Computed values

| Compound | Symmetry | Case | Theory | Remark | Work function φ [eV] |
|---|---|---|---|---|---|
| Y₃Ir | Pnma | (1 0 0) surface plane, film 3.6 angstroms in thickness | TM | - | 2.98 |
| Ti₂Si | P6₃/mmc | (11-20) surface plane, film 8.8 angstroms in thickness | HISS | - | 4.34 |
| HfPtAl | P-62m | (10-10) surface plane, film 18.4 angstroms in thickness | HSE06 hybrid DFT | - | 4.05 |
| MgHf₂Ir₃ | P4/mmm | (1 1 0) surface plane, film 6.7 angstroms in thickness | r2SCAN meta-GGA | - | 4.46 |
| Ca₃YHf₂As₆ | C2/m | (0 1 0) surface plane, film 17.8 angstroms in thickness | DFT (PBEsol) | - | 4.53 |
| Mg₃ScNi₄ | P4/mmm | (1 1 0) surface plane, film 10.9 angstroms in thickness | BLYP | - | 3.08 |
| Mo2GaC | R3m | (11-20) surface, 9.0 Å film | N12 | - | 3.74 |
| Nb8Pd | - | (001) film, about 14 Å thick ({110} on the underlying cubic axes), with Ta for the outermost Nb | MS-B86bl | - | 4.67 |
| Pt3Zn2 | R-3m | (10-11) surface, 9.7 Å film | HSE06 hybrid DFT | - | 4.82 |
| Mo2Ni | I4/mcm | (101) surface, 3.7 Å film | r2SCAN meta-GGA | - | 4.44 |
| MgPd₆Zn₅ | Cmmm | (0 1 0) surface plane, film 18.4 angstroms in thickness | r2SCAN+D3(BJ) | - | 4.43 |
| SrLaAuGe | F-43m | (110) surface, 7.9 Å film | BEEF-vdW | - | 3.29 |
| Ba₆Pd₂Zn | P-31m | (11-20) surface plane, film 15.7 angstroms in thickness | r2SCAN meta-GGA | - | 2.22 |
| vanadium aluminum carbide | - | (11-20)-cut slab, thickness ≈ 7 Å, indices referred to the ordered cell, Si substituted for the outermost Al | HSE06 hybrid DFT | - | 3.72 |
| Au₄Ag₇Sb | C2/m | (1 1 0) surface plane, film 11.2 angstroms in thickness | DFT (PBEsol) | - | 4.64 |
| BaCaSb | P4/nmm | (1 0 0) surface plane, film 12.3 angstroms in thickness | r2SCAN+SOC | - | 2.65 |
| ordered GaTe₀.₂₅Se₀.₂₅S₀.₅ | - | Br-for-Se substitution in a sheet, on 1 of 4 sublattice sites | AM05 | doubtful | 3.45 |
| Ir₂In₃ | P-3m1 | (0001) surface plane, film 16.5 angstroms in thickness | v2-sregTM | - | 4.34 |
| BaAu₂GaAl | P4/nmm | (1 0 0) surface plane, film 6.9 angstroms in thickness | r2SCAN meta-GGA | - | 3.28 |
| Fr2NbBr6 | Fm-3m | (111) surface, 12.4 Å film | r2SCAN meta-GGA | - | 3.96 |
| TaPd | P4/nmm | (1 0 0) surface plane, film 4.9 angstroms in thickness | WC | - | 3.92 |
| aluminum | - | (0001)-cut slab, approximately 14 Å thick | PBEsol+SOC | - | 4.07 |
| ScCr₂Ga₄ | I4/mmm | (1 0 1) surface plane, film 7.8 angstroms in thickness | SOGGA | doubtful | 4.68 |
| Nb₂Sn | I4/mmm | (0 0 1) surface plane, film 9.1 angstroms in thickness | HSE06 hybrid DFT | - | 3.52 |
| YScIr | P-62m | (10-10) surface plane, film 6.1 angstroms in thickness | r2SCAN+SOC | - | 3.04 |
| CaYSeS | R3m | (11-20) surface plane, film 7.9 angstroms in thickness | DFT-LDA | - | 2.92 |
| Y3Rh2NiIn3 | P-62m | (10-10) surface, 12.8 Å film | HISS | - | 3.35 |
| PtPd₃Ag₂ | P2₁/m | (1 0 0) surface plane, film 7.9 angstroms in thickness | r2SCAN+SOC | - | 5.11 |
| Ti₃B₄ | Immm | (0 1 0) surface plane, film 8.1 angstroms in thickness | r2SCAN meta-GGA | - | 4.33 |
| Pt₂Sn₃ | R-3c | (10-11) surface plane, film 11.1 angstroms in thickness | r2SCAN+SOC | - | 4.44 |
| Ti₂Pt₃ | Cmcm | (0 0 1) surface plane, film 9.2 angstroms in thickness | vdW-DF-cx | - | 4.30 |
| NbPd₂Al₃ | P4/mmm | (1 0 1) surface plane, film 14.1 angstroms in thickness | DFT-LDA | - | 4.46 |